Calculated properties

Calculations on a dilute solid solution of copper in U2CN2 (P-3m1, No. 164) with r2SCAN yield an enthalpy of dissolution per Cu atom of 1.69 eV, a ΔH_sol(Cu) at saturation of 1.69 eV, a relaxation volume of the Cu solute of 13.3 Å³ and an excess of the dissolution enthalpy at saturation over its element-referenced value of 0.00 eV.
With r2SCAN, we obtain for a dilute Cu solute in FeCo2B (Pnma) an enthalpy of dissolution per Cu atom of 0.30 eV, a ΔH_sol(Cu) at saturation of 0.30 eV, a relaxation volume of the Cu solute of -0.3 Å³ and an excess of the dissolution enthalpy at saturation over its element-referenced value of 0.00 eV.
Calculations on a dilute solid solution of copper in ZrTiB4 (P6/mmm, No. 191) with r2SCAN yield an enthalpy of dissolution per Cu atom of 1.37 eV, a ΔH_sol(Cu) at saturation of 1.37 eV, a relaxation volume of the Cu solute of -2.9 Å³ and an excess of the dissolution enthalpy at saturation over its element-referenced value of 0.00 eV.
With r2SCAN, we obtain for a dilute Cu solute in TiTa5C4 (C2/m) an enthalpy of dissolution per Cu atom of 2.35 eV, a ΔH_sol(Cu) at saturation of 2.35 eV, a relaxation volume of the Cu solute of -2.6 Å³ and an excess of the dissolution enthalpy at saturation over its element-referenced value of 0.00 eV.
Calculations on a dilute Cu solute in TaN (P63/mmc) with r2SCAN yield an enthalpy of dissolution per Cu atom of 2.49 eV, a ΔH_sol(Cu) at saturation of 2.49 eV, a relaxation volume of the Cu solute of -1.6 Å³ and an excess of the dissolution enthalpy at saturation over its element-referenced value of 0.00 eV.
Calculations on a dilute solid solution of copper in Ti2TaB6 (P6/mmm, No. 191) with r2SCAN yield an enthalpy of dissolution per Cu atom of 1.29 eV, a ΔH_sol(Cu) at saturation of 1.29 eV, a relaxation volume of the Cu solute of -1.5 Å³ and an excess of the dissolution enthalpy at saturation over its element-referenced value of 0.00 eV.
Calculations on a dilute Cu solute in Hf5Re24 (I-43m) with r2SCAN yield an enthalpy of dissolution per Cu atom of 0.64 eV, a ΔH_sol(Cu) at saturation of 0.64 eV, a relaxation volume of the Cu solute of -5.6 Å³ and an excess of the dissolution enthalpy at saturation over its element-referenced value of 0.00 eV.
Calculations on a dilute solid solution of copper in Zr2Ta3C3N (P3m1, No. 156) with r2SCAN yield an enthalpy of dissolution per Cu atom of 2.69 eV, a ΔH_sol(Cu) at saturation of 2.69 eV, a relaxation volume of the Cu solute of -2.8 Å³ and an excess of the dissolution enthalpy at saturation over its element-referenced value of 0.00 eV.
With r2SCAN, we obtain for a dilute solid solution of copper in MgTi3C2N2 (I4/mmm, No. 139) an enthalpy of dissolution per Cu atom of 2.56 eV, a ΔH_sol(Cu) at saturation of 2.67 eV, a relaxation volume of the Cu solute of 11.5 Å³ and an excess of the dissolution enthalpy at saturation over its element-referenced value of 0.11 eV.
With r2SCAN, we obtain for a dilute Cu solute in TaW3 (Pm-3n) an enthalpy of dissolution per Cu atom of 0.20 eV, a ΔH_sol(Cu) at saturation of 0.20 eV, a relaxation volume of the Cu solute of -6.9 Å³ and an excess of the dissolution enthalpy at saturation over its element-referenced value of 0.00 eV.
With r2SCAN, we obtain for a dilute solid solution of copper in Ta3C2 (R-3c, No. 167) an enthalpy of dissolution per Cu atom of 2.84 eV, a ΔH_sol(Cu) at saturation of 2.84 eV, a relaxation volume of the Cu solute of -1.7 Å³ and an excess of the dissolution enthalpy at saturation over its element-referenced value of 0.00 eV.
Calculations on a dilute Cu solute in Mn5Co8Ir2Si5 (I4/m) with r2SCAN yield an enthalpy of dissolution per Cu atom of 0.96 eV, a ΔH_sol(Cu) at saturation of 0.96 eV, a relaxation volume of the Cu solute of 0.1 Å³ and an excess of the dissolution enthalpy at saturation over its element-referenced value of 0.00 eV.